Computed values

[r²SCAN+rVV10] AgH₂As₃O₉ (010) surface (No. 2): E_ads of intact H₂ with the calculation's own functional = -0.14 eV